Computed values

RuAl2 (space group Cmcm); r²SCAN; formation enthalpy -0.69 eV per atom